Calculated properties

Formula & Case & Theory & Shortest Mo–F bond length (central atom to ligand) [angstrom] & Longest center-to-ligand Mo–F distance [angstrom] & Internuclear separation R(Mo–N) [angstrom] & θ_min(F–Mo–F) [degrees] & ∠(F–Mo–F)_max [degrees] & Smallest fluorine–molybdenum–nitrogen angle [degrees] \\
\hline
gaseous MoF5(NHtBu)⁻ & doublet, anion of: (tert-butylamido)pentafluoromolybdenum & ωB97X-D3(BJ) & 1.877 & 1.949 & 1.932 & 86 & 177 & 85 \\